Simulation summary

Task: estimate the PBE+D3(BJ) result for BiS₄V (space group P6̄m2) (ε = +2.4% along [112̄0], all other strain components zero).
Answer: magnetic moment per atom 0.15 μB/atom

Q: What does HSE06 give for a sheet of MgCdCl4 (on the lattice of MgZnCl4)?
A: The calculated minimum direct band gap is 5.936 eV.

Q: What does MACE-MPA-0 (machine-learned potential) give for GePb₆Sn (space group Amm2) (remark: doubtful: it relaxed to a cell whose proportions differ from the given one's by over 8%)?
A: The wavenumber of the lowest-lying optical phonon at the Brillouin zone centre (negative if imaginary) is 23.03 cm-1.

Q: What does PET-MAD-S 1.6 (machine-learned potential) give for Se₂Te (space group P4₃2₁2)?
A: The volume per atom is 31.1 A^3/atom.

Task: estimate the PBE+D3(BJ) result for Cd₂STe (space group P3m1) (ordering with P3m1 symmetry, 12% of pairs unlike).
Answer: heat of formation -0.45 eV atom⁻¹

Task: estimate the r²SCAN+rVV10 result for HfSSe (space group C2/m) (P = 4.5 GPa).
Answer: volume per atom 21.7 A^3/atom

Q: What does PBEsol give for In₃N₄Sc (space group Pm3̄m)?
A: The volume per atom is 12.3 A^3/atom.

Task: estimate the SevenNet-0 (machine-learned potential) result for Hg₂S₇SeZn₆ (space group P3m1).
Answer: bulk modulus K 61 GPa

Task: estimate the LDA result for Cu₂NiS₈Ti₃ (space group R3̄m).
Answer: N(E) within ~0.4 eV of E_F 0.482 states/eV per atom and largest local magnetic moment (spin contribution) 0.000 μ_B

Q: What does r²SCAN give for Ba3Au2 (space group R-3) (at 3 GPa)?
A: The N(E) within ~0.4 eV of E_F is 0.819 states/eV per atom.

Q: What does PBEsol+D3(BJ) give for Ga₄SSeTe₂ (space group P3m1) (biaxially strained by -2.4% in the (0001) plane)?
A: The strain energy per atom is 9.801 meV per atom and the avg. in-plane stress (+ = tension) is -2.668 GPa.

Q: What does PET-OMAD-S (machine-learned potential) give for Al₂LiRh (space group Fm3̄m)?
A: The polycrystalline shear modulus in the Voigt-Reuss-Hill approximation is 55.68 GPa, the polycrystalline Young's modulus (Hill) is 144.0 GPa, the c11 is 147.9 GPa, the c12 is 100.3 GPa, the c44 is 97.15 GPa and the Poisson's ratio (Voigt–Reuss–Hill average) is 0.293.

Q: What does PBE give for SrCa2MgPb2 (space group Pmn21)?
A: The cell length a is 5.092 Å, the lattice parameter b is 8.176 Å, the length of lattice vector c is 9.961 Å, the volumetric mass density is 4.857 g/cm³ and the average nearest-neighbor distance ⟨d_NN⟩ is 3.105 Å.

Q: What does PBE give for Ag6STeI2 (space group C2) (-2.25% uniaxial strain along [001])?
A: The first-shell Ag bond distance (max.) is 3.025 Å and the mean strain normal to the load axis is 1.080 %.

Task: estimate the LDA result for Al.
Answer: bulk modulus K 85 GPa
In experiments on it, the bulk modulus is 75.2 GPa.

Task: estimate the PBEsol result for CdHgSe₂ (space group P3m1).
Answer: wavenumber of the lowest-lying optical phonon at the Brillouin zone centre (negative if imaginary) 24.60 cm-1